Calculated properties

Crystal	System	Method	Remark	Initial-state In 1s core-level shift (CLS) from the mean In binding energy in the defect-free film [eV]	Defect-induced initial-state shift in the In 1s binding energy of the same atom [eV]
a-In2O3	In atom (bonded to 5 O; 3.15 Å from the defect) at an O vacancy holding one H (charge +1; as H on metal; the missing O was bonded to 3 In; nearest metals In at 2.1 Å, In at 2.3 Å, In at 3.1 Å, In at 3.7 Å and In at 3.9 Å)	DFT (r2SCAN)	not checked against measurements; a learned potential made the glass; includes a lasting rearrangement of the glass; without the cell's charged background, about 0.2 eV higher per unit of positive charge; with the core hole its sign may differ	-0.10	-0.13
amorphous InGaZnO4 of low density (5.53 g/cm³)	In atom (with a share of the trapped electrons; neighbours O at 2.13, 2.25, 2.29 and 2.64 Å; nearest metal In at 2.85 Å; 1.93 Å from the defect) at an O vacancy holding one H (charge -1; as H on metal; the missing O was bonded to 2 In and 1 Ga; nearest metals In at 1.9 Å, Ga at 1.9 Å, In at 2.1 Å, Zn at 3.9 Å and Zn at 3.9 Å)	DFT (r2SCAN)	not checked against measurements; a learned potential made the glass; metals trap two of the electrons, and in HSE06 such forms are almost never as stable as charge +1; without the cell's charged background, about 0.2 eV higher per unit of positive charge; with the core hole its sign may differ	0.43	0.09
In-Ga-Zn oxide (amorphous, 4:1:1 metal atomic ratio)	In atom (bonded to 6 O; 2.85 Å from the defect) at interstitial H (charge -1; as a hydroxyl; nearest metals In at 2.4 Å, Zn at 2.5 Å, In at 2.5 Å, In at 2.8 Å and In at 2.9 Å)	DFT (r2SCAN)	not checked against measurements; a learned potential made the glass; metals trap two of the electrons, and in HSE06 such forms are almost never as stable as charge +1; includes a lasting rearrangement of the glass; without the cell's charged background, about 0.2 eV higher per unit of positive charge; with the core hole its sign may differ	0.00	-0.38
In-Ga-Zn oxide (amorphous, 3:1:2 metal atomic ratio)	In atom (bonded to 4 O and 2 H; to 5 O without the defect; 2.05 Å from the defect) at an O vacancy holding two H (charge 0; as two H on metals; the missing O was bonded to 2 In and 1 Ga; nearest metals Ga at 1.8 Å, In at 2.1 Å, In at 2.4 Å, Ga at 3.4 Å and Zn at 3.5 Å)	DFT (r2SCAN)	not checked against measurements; a learned potential made the glass; with the core hole its sign may differ	0.64	0.28
amorphous In-Ga-O with In:Ga = 3:1	In atom (neighbours O at 2.12, 2.13, 2.22, 2.27 and 2.44 Å; H at 1.88 Å; nearest metal In at 3.14 Å; 1.88 Å from the defect) at an O vacancy holding one H (charge +1; as H on metal; the missing O was bonded to 4 In; nearest metals In at 2.0 Å, In at 2.4 Å, In at 2.5 Å, In at 2.6 Å and In at 3.2 Å)	DFT (r2SCAN)	not checked against measurements; a learned potential made the glass; without the cell's charged background, about 0.2 eV higher per unit of positive charge; with the core hole its sign may differ	0.36	0.09
amorphous In-Ga-O with In:Ga = 1:1	In atom (bonded to 5 O; 2.69 Å from the defect) at interstitial H (charge -1; as a hydroxyl; nearest metals Ga at 2.4 Å, Ga at 2.5 Å, In at 2.7 Å, In at 2.7 Å and Ga at 2.7 Å)	DFT (r2SCAN)	not checked against measurements; a learned potential made the glass; metals trap two of the electrons, and in HSE06 such forms are almost never as stable as charge +1; includes a lasting rearrangement of the glass; without the cell's charged background, about 0.2 eV higher per unit of positive charge; with the core hole its sign may differ	-0.32	0.01
In-Ga-Zn oxide (amorphous, 2:2:1 metal atomic ratio)	In atom (bonded to 6 O; to 5 O without the defect; 3.06 Å from the defect) at interstitial H (charge +1; as a hydroxyl; nearest metals Ga at 2.3 Å, Zn at 2.6 Å, Ga at 2.9 Å, In at 3.1 Å and Ga at 3.2 Å)	DFT (r2SCAN)	not checked against measurements; a learned potential made the glass; includes a lasting rearrangement of the glass; without the cell's charged background, about 0.2 eV higher per unit of positive charge; with the core hole its sign may differ	0.51	-0.07
In-Ga-Zn oxide (amorphous, 2:1:1 metal atomic ratio)	In atom (bonded to 5 O; 2.70 Å from the defect) at interstitial H (charge +1; as a hydroxyl; nearest metals Zn at 2.5 Å, In at 2.6 Å, In at 2.7 Å, In at 2.9 Å and In at 3.2 Å)	DFT (r2SCAN)	not checked against measurements; a learned potential made the glass; without the cell's charged background, about 0.2 eV higher per unit of positive charge; with the core hole its sign may differ	0.41	0.28